First-principles data

1. HCl adsorbed at a fluorinated α-Al2O3(0001) surface carrying 5.1 singly coordinated and 5.1 bridging F atoms per nm², molecularly adsorbed at 0.73 per nm²: r²SCAN+rVV10 (remark: not checked against measurements) adsorption energy (negative if bound) -0.45 eV
2. WF6 on α-cristobalite SiO2(101) with 2.4 trimethylsiloxy and 2.4 OH groups per nm², molecularly adsorbed at 0.61 per nm²: CCSD(T)-corrected RPA+rSE//r²SCAN+rVV10 (remark: not checked against measurements; one of several forms of this termination) adsorption energy (negative if bound) -0.33 eV
3. H2Se adsorbed on bare Rh(111), coverage 1.01 per nm², intact: r²SCAN+rVV10 (remark: this method missed its lab check; at best metastable, as a reacted form is lower in r2SCAN+rVV10) adsorption energy (negative if bound) -1.25 eV
4. adsorbed HfBr4 on the Si0.5Ge0.5(100)-2×1 surface with singly H-terminated dimers (one H per dimer atom), molecularly adsorbed at 0.82 per nm²: r²SCAN+rVV10 (remark: not checked against measurements; one random arrangement of the alloy) adsorption energy (negative if bound) -0.53 eV
5. MoI3* on Mo(321): r²SCAN+rVV10//rev-vdW-DF2 (remark: the same calculation in rev-vdW-DF2 missed its lab check; a bond is so stretched that an adsorbate may be little more than its pieces; some starts fell apart, so it may be short-lived) adsorption energy E_ads (negative = bound) -8.48 eV, E_form (ref. Mo(s), HI(g), H2(g)) -8.07 eV
6. NF3 adsorbed on TiN(111) terminated by a complete O layer on the sites of the next N layer, molecularly adsorbed at 1.08 per nm²: vdW-DF2 (remark: not checked against measurements; an idealized termination; at best metastable, as a reacted form is lower in r2SCAN+rVV10) adsorption energy (negative if bound) -0.19 eV
7. CO2 adsorbed on the clean Cu2O(111) surface, molecularly adsorbed at 0.81 per nm²: ωB97M-V//r²SCAN+rVV10 (remark: distant slab atoms move, so it may depend on the cell's size; the surface is metastable, as it has a lower form) adsorption energy (negative if bound) -0.44 eV
8. C2H6 adsorbed on F-terminated Si(100)-(2×1) with one F per dimer atom, molecularly adsorbed at 0.85 per nm²: RPBE-D3//r²SCAN+rVV10 (remark: not checked against measurements) adsorption energy (negative if bound) -0.14 eV
9. adsorbed CH4 on NiAl(110) (mixed Al/Ni termination, CH3 precoverage 8.5 nm⁻²), surface cell area 0.94 nm²: r²SCAN+rVV10//rev-vdW-DF2 (remark: the same calculation in rev-vdW-DF2 missed its lab check on clean surfaces) adsorption energy E_ads (negative = bound) -0.14 eV, adsorption energy relative to that on the clean surface (positive = destabilized) -0.02 eV
10. InMe3 adsorbed on β-Si3N4(0001) with 6.0 F and 6.0 NH per nm², coverage 0.67 per nm², intact: ωB97M-V//r²SCAN+rVV10 (remark: not checked against measurements) adsorption energy (negative if bound) -0.60 eV
11. HfI4 adsorbed on Ru(0001) bearing a monolayer H overlayer in fcc hollows, molecularly adsorbed at 0.99 per nm²: r²SCAN+rVV10 (remark: not checked against measurements) adsorption energy (negative if bound) -0.71 eV
12. MoO2Cl2/MoSi2(112) adsorption system (tetragonal phase, Si-terminated, 16.9 Si/nm² preadsorbed), surface cell area 1.24 nm²: optB88-vdW//rev-vdW-DF2 (remark: the same calculation in rev-vdW-DF2 missed its lab check on clean surfaces; the surface itself rearranges; the layer rearranges into a lower form than its reference; the layer has a lower arrangement that the search missed) adsorption energy E_ads (negative = bound) -2.49 eV
13. ZrCl4 adsorbate on a distorted, bare cubic TaN(100) slab, molecularly adsorbed at 0.65 per nm²: rev-vdW-DF2 (remark: the same calculation in r2SCAN+rVV10 missed its lab check; the thin slab distorts; the surface is metastable, as it has a lower form) adsorption energy (negative if bound) -4.08 eV
14. SiHBr3* on W(110): rev-vdW-DF2 (remark: this method missed its lab check; some starts fell apart, so it may be short-lived) adsorption energy E_ads (negative = bound) -0.93 eV, formation energy E_f with respect to gaseous HBr, SiH4 and H2 -3.22 eV
15. [Al(CH3CH(CH2)CH3)2F] adsorbed on a γ-TiAl(110) slab terminated by Al atoms: optB88-vdW//rev-vdW-DF2 (remark: the same calculation in rev-vdW-DF2 missed its lab check) adsorption energy E_ads (negative = bound) -1.77 eV, formation energy relative to Al(s), CH4(g), HF(g) and H2(g) 1.77 eV
16. BHI2* on Cu(111): rev-vdW-DF2 (remark: this method missed its lab check; some starts fell apart, so it may be short-lived) adsorption energy E_ads (negative = bound) -0.64 eV, formation energy E_f with respect to gaseous HI, BH3 and H2 -1.91 eV
17. HNMe2 adsorbed on bare NiSi(010), in the setting Pnma, whose b is the shortest axis, molecularly adsorbed at 0.89 per nm²: rev-vdW-DF2 (remark: not checked against measurements; may include a relaxation of the slab itself; the thin slab distorts; the surface is metastable, as it has a lower form) adsorption energy (negative if bound) -1.56 eV
18. OH adsorbed on bare rutile TiO2(110), coverage 0.87 per nm², intact: rev-vdW-DF2//r²SCAN+rVV10 (remark: not checked against measurements; a self-trapped state could be lower; the gap nearly closes, so it's sensitive to the cell and method; depends on the slab's thickness; a bond of the surface opens) adsorption energy (negative if bound) -1.70 eV
19. SiCl4 on 4H-SiC(0001) terminated by one H atom per surface Si atom, molecularly adsorbed at 1.02 per nm²: r²SCAN+rVV10 (remark: not checked against measurements) adsorption energy (negative if bound) -0.28 eV
20. NH3 on GaN(10-10) with full OH coverage of the top Ga atoms and full H coverage of the top N atoms (one per atom), molecularly adsorbed at 1.01 per nm²: rev-vdW-DF2//r²SCAN+rVV10 (remark: not checked against measurements) adsorption energy (negative if bound) -0.51 eV
21. XeF2 on wurtzite-type ZnO(10-10) bearing 3.0 singly coordinated OH, 3.0 bridging OH and 3.0 molecular H2O per nm², molecularly adsorbed at 0.75 per nm²: rev-vdW-DF2//r²SCAN+rVV10 (remark: not checked against measurements; at best metastable, as a reacted form is lower in r2SCAN+rVV10) adsorption energy (negative if bound) -0.37 eV
22. AlCl3 at the mono-Cl-terminated Ge(111) surface, one Cl per topmost Ge, molecularly adsorbed at 0.80 per nm²: ωB97M-V//r²SCAN+rVV10 (remark: not checked against measurements; counts from the monomer, though the vapour can be largely dimers) adsorption energy (negative if bound) -0.37 eV
23. HNMe2 adsorbed on hydroxylated monoclinic HfO2(001), with 7.6 bridging OH per nm², molecularly adsorbed at 0.95 per nm²: rev-vdW-DF2//r²SCAN+rVV10 (remark: not checked against measurements) adsorption energy (negative if bound) -1.00 eV
24. H2O on the Si-terminated IrSi(011) surface (axes b < a < c): optB88-vdW//rev-vdW-DF2 (remark: the same calculation in rev-vdW-DF2 missed its lab check) adsorption energy E_ads (negative = bound) -0.68 eV